HSE06@PBE gives a sheet of ZnSnSSe in R3m (1 layer) a calculated lowest direct band-gap energy E_dir of 2.803 eV.
DFT (PBE) predicts that a sheet of tungsten trisulphide in P4/ncc (2 layers) has a calculated lowest direct band-gap energy E_dir of 1.079 eV.